First-principles data

crystal, space group, case, theory, remark, surface energy [J m⁻²]
tetragonal LaTa2Ru3, P4/mmm, "(1 1 0)-oriented surface, 8.9-Å-thick slab", HSEsol+SOC, doubtful: it includes the strain energy of another functional's geometry, 2.36
monoclinic Y2NiGe, P2_1/m, "(0 1 0)-oriented surface, 6.1-Å-thick slab", PET-OMat-S (machine-learned potential), -, 1.22
orthorhombic Ag2SiTe3, Cmc2_1, "(0 1 0)-oriented surface, 7.6-Å-thick slab", PBEsol, -, 0.19
Cs2TlAs, P21/m, "(010) surface, 7.5 Å film", HSE06, -, 0.17
IrPtNi3Al5, P4mm, "(110) surface, 8.2 Å film", HSEsol, doubtful: it includes the strain energy of another functional's geometry, 1.88
tetragonal ordered Mg0.2Cd0.4Hg0.4S, I-4m2, "(1 0 0)-oriented surface, 6.2-Å-thick slab", r2SCAN, -, 0.44
ScMoO2, R-3m, "(11-20) surface, 9.1 Å film", r²SCAN+rVV10, "doubtful: a missing or small moment may come from starting with too little spin, or none", 0.77
tetragonal TiW4, I4/m, "(1 0 1)-oriented surface, 8.6-Å-thick slab", LDA, doubtful: it includes the strain energy of another functional's geometry, 4.04